{"formula": "Heusler MnNi2Sn", "sg": "Fm-3m", "xc": "PET-OMat-S (machine-learned potential)", "bulk modulus B [GPa]": 141}